Computed values

calcium rhodium arsenide (Ca$_{4}$Rh$_{7}$As$_{6}$) [No. 229] by r²SCAN => bulk modulus 122 GPa
Hf$_{4}$ON [No. 14] by r²SCAN => bulk modulus 187 GPa
hafnium nitride (HfN) [No. 194] by PBEsol => bulk modulus 275 GPa; vs observed: HfN (Fm-3m): bulk modulus 260 GPa
LaLuO3 [R3c] by r²SCAN => bulk modulus 131 GPa
intermetallic K$_{4}$IrAgSn$_{9}$ [No. 42] by r2SCAN+rVV10 => bulk modulus 16 GPa
strontium aluminum antimonide (Sr$_{5}$Al$_{2}$Sb$_{6}$) [No. 55] by r2SCAN+rVV10 => bulk modulus 40 GPa; vs observed: Sr5Al2Sb6 (Pnma): bulk modulus 37.2 GPa (speed of sound)
Si2As2H7 [P-1] by r²SCAN => bulk modulus 4 GPa
thallium copper scandium sulfide (Tl$_{5}$Cu$_{4}$Sc$_{10}$S$_{20}$) [No. 10] by r2SCAN+rVV10 => bulk modulus 54 GPa
Zr$_{3}$Sc$_{2}$GeS$_{10}$ [No. 12] by r²SCAN => bulk modulus 42 GPa
Ba2(O2)2·H2O [Fmm2] by r²SCAN => bulk modulus 45 GPa
manganese palladium germanide (Mn$_{9}$Pd$_{10}$Ge$_{8}$) [No. 8] by r²SCAN => bulk modulus 127 GPa
potassium lanthanum telluride (KLa$_{2}$Te$_{3}$) [No. 164] by r2SCAN+rVV10 => bulk modulus 36 GPa
Be3TeSe2 [P3m1] by r2SCAN+rVV10 => bulk modulus 73 GPa
Ca$_{2}$BeSO$_{4}$F$_{4}$ [No. 38] by r2SCAN+rVV10 => bulk modulus 73 GPa
GeSi$_{7}$ [No. 166] by r²SCAN => bulk modulus 94 GPa
Sn$_{3}$Zn$_{14}$Mg$_{4}$PbTe$_{2}$O$_{32}$ [No. 5] by r²SCAN => bulk modulus 154 GPa
mercury indium tin sulfide (HgIn$_{2}$SnS$_{6}$) [No. 141] by r²SCAN => bulk modulus 56 GPa
zinc beryllium oxide (Zn$_{2}$Be$_{5}$O$_{7}$) [No. 5] by r²SCAN => bulk modulus 198 GPa
intermetallic Mg$_{2}$Hf$_{3}$ [No. 164] by PBEsol => bulk modulus 73 GPa
Ag$_{3}$Cl$_{2}$F$_{2}$ [No. 2] by r²SCAN => bulk modulus 40 GPa
intermetallic Nd$_{12}$Pt$_{7}$In [No. 140] by r²SCAN => bulk modulus 72 GPa
ScNi4Ge [F-43m] by r²SCAN => bulk modulus 161 GPa
Ba3PdNb2O9 [P-3m1] by r²SCAN => bulk modulus 147 GPa
Bi$_{3}$Sb$_{2}$Cl$_{15}$ [No. 9] by r2SCAN+rVV10 => bulk modulus 12 GPa
Sn$_{3}$O$_{2}$I$_{2}$ [No. 62] by r2SCAN+rVV10 => bulk modulus 23 GPa
NbW2B3 [Cmcm] by r²SCAN => bulk modulus 329 GPa
tantalum molybdenum carbide (Ta$_{2}$MoC$_{3}$) [No. 139] by r²SCAN => bulk modulus 336 GPa
Ga$_{2}$Cu$_{2}$TeSe$_{3}$ [No. 5] by r²SCAN => bulk modulus 65 GPa
intermetallic Ti$_{2}$CoAl$_{3}$ [No. 166] by r²SCAN => bulk modulus 120 GPa
AlMnLaSrO$_{6}$ [No. 216] by r2SCAN+rVV10 => bulk modulus 201 GPa
Al$_{2}$Sr$_{2}$Li$_{8}$Sb$_{2}$Se$_{5}$ [No. 166] by r²SCAN => bulk modulus 40 GPa
intermetallic YZn$_{2}$ [No. 74] by r²SCAN => bulk modulus 73 GPa